Calculated properties

FeBON (P4/nmm, #129) / r²SCAN / unscreened Drude plasma energy 1.54 eV / smallest principal Drude plasma energy ħω_p 0.36 eV / lowest plasmon energy ħω_pl 5.15 eV / solar absorptance of an opaque sample 66 % / T_vis of a 10 nm film 58 % / spectral width of the hyperbolic regime 0.00 eV
Cs2H2As2O7 (C2/c, #15) / r²SCAN / H quadrupolar coupling constant C_Q (absolute value) 0.146 MHz / H NQR frequency ν_NQR (highest line) 0.117 MHz / electric field gradient (EFG) V_zz at arsenic nuclei -13.5 ×10²¹ V/m² / As quadrupolar asymmetry parameter η_Q 0.98 / As quadrupolar coupling constant C_Q (absolute value) 102 MHz / As NQR frequency ν_NQR (highest line) 58.5 MHz